According to HISS, an O vacancy near the interface between monoclinic HfO₂(001) and amorphous SiO₂, HfO₂ on top (m-HfO₂ side of interface 1, defect-interface separation 1.5 Å) (remark: one site in one model; a lower state of another sort isn't counted; the same calculation in HSE06 missed its lab check) has a transition level above valence band of monoclinic HfO2 (+2/+1) of 3.93 eV.